Calculated properties

| crystal | space group | theory | result | experimental value |
|---|---|---|---|---|
| PbO | R3 | DFT-r2SCAN | volumetric mass density 8.93 g/cc; energy relative to competing phases 36 meV atom⁻¹; cohesive energy of the solid 4.04 eV atom⁻¹ | PbO (phase not stated): density = 9.35 g/cm³, cohesive energy = 662 kJ/mol (heats of formation) |
| LaTa₂O₆ | P4/mmm | DFT-r2SCAN | volumetric mass density 7.91 g/cc; energy relative to competing phases 39 meV atom⁻¹; cohesive energy of the solid 7.35 eV atom⁻¹; electronic density of states at the Fermi level N(EF) 0.36 per eV per atom | - |
| W₄Re₃Ir | Im3̄m | r2SCANh | volumetric mass density 20.19 g/cc; energy relative to competing phases 277 meV atom⁻¹ | - |
| pyrochlore Lu₂V₂O₇ | Fd3̄m | r2SCAN+U | volumetric mass density 7.71 g/cc; energy relative to competing phases 35 meV atom⁻¹ | - |